Calculated properties

Crystal	Symmetry	System	Functional	Density of states N(E) averaged over approximately E_F ± 0.2 eV [states/eV per atom]	Spin polarization ratio near the Fermi energy [%]	Highest spin magnetic moment among all atomic sites [μB]
ScMnSi	P4/nmm	(100) surface, 9.4 Å film	DFT-r2SCAN	0.571	-8.36	3.415